We ran PBE+D3(BJ) on Ge₂CO₂ in I-4m2 (+1% biaxial strain in the (001) plane) and found that its average volume per atom is 12.2 Å^3/atom.